| Formula | Symmetry | System | Method | Remark | Shortest I-Pt interatomic distance [Å] | I–vacancy distance (vacancy on the nearest ideal Pt site) [Å] | Jump length λ of the iodine atom [Å] |
|---|---|---|---|---|---|---|---|
| Pt (platinum) | Fm-3m | interstitial I diffusion, via kick-out of Pt by I, at the highest saddle point of the 3D diffusion path, I coordinated by 6 Pt, host Pt displaced from its lattice sites | r2SCAN | run without spin, though r2SCAN would give the crystal moments | 2.35 | 1.39 | 2.04 |